First-principles data

According to DFT (r2SCAN), SnAu₂Sb (space group P4/mmm) has a NN Au–Sb separation of 2.85 Å and a NN Au–Sn separation of 2.85 Å. According to DFT (r2SCAN), RhGaNa₂O₄ (space group P2/m) has a NN Ga–O separation of 2.00 Å, a NN Rh–O separation of 2.06 Å and a NN Na–O separation of 2.32 Å. According to DFT (r2SCAN), Ti8C3P2N3 (space group P-3m1) has a NN Ti–C separation of 2.10 Å, a NN Ti–N separation of 2.12 Å and a NN Ti–P separation of 2.48 Å. At the r2SCAN+rVV10 level, YGdBr₆ (space group C2) shows a NN Y–Br separation of 2.79 Å and a NN Gd–Br separation of 2.82 Å. According to DFT (r2SCAN), BaAg2HfF8 (space group P2/m) has a NN Hf–F separation of 2.01 Å, a NN Ag–F separation of 2.39 Å and a NN Ba–F separation of 2.59 Å. At the DFT (r2SCAN) level, ZnMgY₄ (space group P4/mmm) shows a NN Y–Zn separation of 3.11 Å and a NN Y–Mg separation of 3.33 Å. At the DFT (r2SCAN) level, UCa₂Li₃S₆ (space group C2/m) shows a NN Li–S separation of 2.59 Å, a NN U–S separation of 2.62 Å and a NN Ca–S separation of 2.80 Å. At the r2SCAN+rVV10 level, MoTe₂Se₂Br (space group P-1) shows a NN Te–Se separation of 2.50 Å, a NN Mo–Se separation of 2.56 Å and a NN Te–Br separation of 2.88 Å. According to DFT (r2SCAN), Sn₄Pd₂Sb (space group R-3m) has a NN Pd–Sn separation of 2.75 Å and a NN Pd–Sb separation of 2.95 Å. According to DFT (r2SCAN), ZnV (space group Cmme) has a NN V–V separation of 2.57 Å and a NN Zn–Zn separation of 2.57 Å. At the DFT (r2SCAN) level, Rh5Pt (space group Amm2) shows a NN Rh–Rh separation of 2.66 Å and a NN Pt–Pt separation of 2.71 Å. According to r2SCAN+rVV10, CaLa4S5 (space group I4/m) has a NN Ca–S separation of 2.83 Å and a NN La–S separation of 2.92 Å. According to DFT (r2SCAN), Zn₃Li₁₀Ge₄O₁₆ (space group P1) has a NN Ge–O separation of 1.74 Å, a NN Li–O separation of 1.86 Å and a NN Zn–O separation of 1.93 Å. According to DFT (r2SCAN), Li₇N₂I (space group R3m) has a NN Li–N separation of 1.96 Å, a NN Li–Li separation of 2.06 Å and a NN Li–I separation of 2.84 Å. At the DFT (r2SCAN) level, Mg₃Ca₂Sr (space group P4/mmm) shows a NN Ca–Mg separation of 3.43 Å and a NN Sr–Mg separation of 3.63 Å. According to DFT (r2SCAN), NbTi₂Ge₂ (space group P4/mbm) has a NN Ge–Ge separation of 2.52 Å, a NN Ti–Ge separation of 2.58 Å and a NN Nb–Ge separation of 2.67 Å.